When a Li_Ca center in calcium metagermanate perovskite (Pnma, no. 62) is calculated with r2SCAN with HSE06 band edges, the zero phonon line (electron capture at charge 0) is 2.98 eV, the relaxation energy (electron capture at charge 0) is 1.02 eV, the mean phonon energy (electron capture at charge 0) is 61 meV, the lower bound on the Huang Rhys factor (electron capture at charge 0) is 16.9, the classical barrier to nonradiative capture (electron capture at charge 0) is 0.94 eV and the emission peak if radiative (electron capture at charge 0) is 1.96 eV.
We ran HSE06 on the (31-2) ordered Ba0.2Sr0.8O surface (C2/m, no. 12) (BaSr4O5-terminated, with BaSr4O5 beneath, from the bulk band edges) and found that its electron affinity is 0.06 eV.